TiZr2N2 (C2/m) was studied in r2SCAN+DMFT at 600 K, where its magnetic-ion character at the poorer band edge in DMFT, set to 0 if gapless or if a wide band determines the gap equals 0.00 %.
Fe6LiP4 (P-6m2) was studied in DFT (r2SCAN), where its calculated bandgap energy equals 0.0 eV.
ClF·HF (P2_1/m) was studied in rev-vdW-DF2, where its calculated bandgap energy equals 2.6 eV.
VAlFe2O6 (R3) (start: HSE06) was studied in spin-polarised G0W0@HSE06 (with r2SCAN+U's spin-orbit coupling added), where its G0W0(HSE06) quasiparticle gap including SOC equals 2.18 eV, its conduction-band-edge exchange splitting ΔEex (G₀W₀/HSE06 + SOC) equals 1.97 eV and its onset of unoccupied d states measured from EC (G0W0+SOC, HSE06 starting point) equals 0.00 eV.
BiSb (Pnma) was studied in r2SCAN+D4, where its average volume per atom equals 34 Å³ per atom.
Within DFT (r2SCAN), SrMo2O5 (P2/m) is found to have a net magnetic moment μ of 0.0 μB per atom.
Within r2SCAN+U+rVV10, TiPb2O3 (Cmcm) is found to have a net magnetic moment μ of 0.0 μB per atom.
In3TlS5 (C2/m) was studied in DFT (r2SCAN), where its energy released on O2 uptake equals 3.98 eV per molecule and its first-step O2 uptake by mass equals 18.0 %.
RhFe3O6 (R3) was studied in r2SCAN with spin-orbit coupling, self-consistent, where its self-consistent r2SCAN magnetocrystalline anisotropy constant K equals 0.68 MJ/m³ and its magnetocrystalline anisotropy energy (MAE) per magnetic atom from self-consistent r²SCAN calculations equals 0.146 meV.
BiBa (P6_3/mmc) was studied in DFT (r2SCAN), where its ΔEf equals -1.1 eV/atom.
Ti2NiLa2Ca2N6 (I4/mmm) was studied in DFT (r2SCAN), where its average volume per atom equals 15 Å³ per atom.
MnNiMgO4 (Pmma) was studied in r2SCAN+U, where its calculated bandgap energy equals 2.4 eV.
Within DFT (r2SCAN), LiZr2S3 (P6322) (no spin) is found to have an average volume per atom of 18 Å³ per atom.
Within r2SCAN+U, NiCu3O5 (P-1) is found to have a largest local moment of 1.40 Bohr magnetons, a saturation magnetization of 0.00 T, an abs(P(EF)) of 0.00 % and an energy by which FM order is favored over the best competing order of -23 meV per magnetic atom.
Within r2SCAN+rVV10, Ga2ZnSiS6 (P1) is found to have a ΔEf of -0.8 eV/atom.
Ga3FeO6 (R3m) was studied in r2SCAN+rVV10, where its bulk modulus equals 113 GPa.
Within r2SCAN+rVV10, Be2Zn2MgTe5 (C2) is found to have a calculated bandgap energy of 2.4 eV.
Within DFT (r2SCAN), ScFe2CaN3 (P2/m) is found to have a largest local moment of 3.03 Bohr magnetons, a saturation magnetization of 0.00 T, an abs(P(EF)) of 0.00 % and an energy by which FM order is favored over the best competing order of -343 meV per magnetic atom.
Within r2SCAN+rVV10, MoHfO5 (Pnma) is found to have a net magnetic moment μ of 0.0 μB per atom.
CBi2 (P2) was studied in r2SCAN+rVV10, where its average volume per atom equals 26 Å³ per atom.
Ni3CuO4 (I4/mmm) was studied in hybrid DFT (HSE06), where its average volume per atom equals 9 Å³ per atom.
Within DFT (r2SCAN), Al2Cu2NiMn (P4/mmm) is found to have an energy above the convex hull of competing phases of 41 meV/atom and a total density of states (TDOS) at EF of 0.32 per eV per atom.
Within DFT (r2SCAN), Be2La2GeSi (P-6m2) is found to have a net magnetic moment μ of 0.2 μB per atom.
NbAsS5 (C2/m) was studied in r2SCAN+rVV10, where its ΔEf equals -0.6 eV/atom.
WNbSrTe5 (P1) was studied in DFT (r2SCAN) (remark: the magnetic order is undecided), where its largest local moment equals 0.63 Bohr magnetons, its saturation magnetization equals 0.00 T, its abs(P(EF)) equals 0.00 % and its energy by which FM order is favored over the best competing order equals -2 meV per magnetic atom.
ErLiO2 (I4_1/amd) was studied in a fit to the RPA's screening (on r2SCAN's bands), where its screening parameter μ equals 1.37 Å⁻¹.
Within AFQMC on cohesion (with the RPA's size correction), Cs2Se (Fm-3m) is found to have an AFQMC cohesive energy of 2.64 eV/atom and a proportion of the cohesion energy arising from correlation effects of 39 %. Experiment gives Cs2Se (phase not stated) a cohesive energy of 2.85 eV per atom (heats of formation).
Within r2SCAN+U, Cu3PdO4 (Cmmm) is found to have a mass density of 6.67 g cm⁻³.
a RuCo3Lu2(10-12) slab (P6_3/mmc) was studied in DFT (r2SCAN), where its specific surface energy equals 1.9 J/m2.
Sr4Mo3O10 (I4/mmm) was studied in DFT (r2SCAN), where its largest local moment equals 0.81 Bohr magnetons, its saturation magnetization equals 0.00 T and its abs(P(EF)) equals 0.00 %.
SrCr2ReO6 (R-3) was studied in r2SCAN+U, where its average volume per atom equals 14 Å³ per atom.
La3NiAlS7 (P63) was studied in PBEsol+DMFT at 600 K, where its proportion of states on the magnetic ions at that gap's poorer edge equals 28 %.